Calculated properties

formula	symmetry	case	theory	remark	surface energy [J/m²]
(001)-oriented Hf3AuN surface	Cmcm, no. 63	-	r²SCAN	-	2.21
V$_6$CoPd	Pm$\bar{3}$	(201) surface plane	r²SCAN	-	2.67
Ti3Nb2Ge3	P63/mcm	(10-12) surface	r²SCAN	-	1.89
L21 Ni$_2$NbAl	-	(211) surface plane, treated as non-magnetic	r²SCAN	-	2.35
NaBi4Cu3W8O32	P-1	(110) surface	r²SCAN	-	0.56
Ag$_2$SnTe$_2$S	Cc	(130) surface plane	r²SCAN	-	0.25
V$_7$Pt	Im$\bar{3}$m	(321) surface plane	r²SCAN	-	2.97
La$_{11}$BiGa$_{20}$O$_{48}$	F222	(010) surface plane	r²SCAN	-	1.32
Be8Sn8BiAs12P3	C2	(110) surface	r²SCAN	may be polar	0.82
KAu3Sn3	Pmmn	(100) surface	r²SCAN	-	0.48
NaSrAs	P$\bar{6}$2m	(11$\bar{2}$1) surface plane	r²SCAN	may be polar	0.68
kesterite Cu$_2$ZnSiS$_4$	-	(110) surface plane	r²SCAN	-	0.71
Nb$_2$W$_3$Mo$_4$	P$\bar{3}$m1	(01$\bar{1}$3) surface plane	r²SCAN	-	3.57
SrBiO$_2$(NO$_3$)	Cm	(010) surface plane	r²SCAN	perhaps lowered by a distortion	1.67
Nd$_2$Hf$_2$O$_7$ pyrochlore	-	(110) surface plane	r²SCAN	-	1.32
ScTi$_7$Ta$_8$C$_{16}$	P$\bar{1}$	(1$\bar{3}$1) surface plane	r²SCAN	-	1.66